First-principles data

Formula	Space group	Functional	Bulk modulus B [GPa]
tetragonal Ca9In4	I4/m	PET-OMat-S (machine-learned potential)	26